Calculated properties

TASK gives the oxygen vacancy complexed with 2 H in the vicinity of the interface of amorphous Al₂O₃ with bixbyite-type In₂O₃(001) (1.2 Å from interface 1 on the amorphous Al₂O₃ side) (remark: one site in one model; shallow levels aren't counted; the passivant doesn't stay bonded at the defect; includes a wider rearrangement of the stack; its depth differs with its charge) an equilibrium charge state (E_F at the VBM of bixbyite-phase In₂O₃) of 4 e and a thermodynamically stable charge state q at E_F = E_c of bixbyite In₂O₃ of 2 e.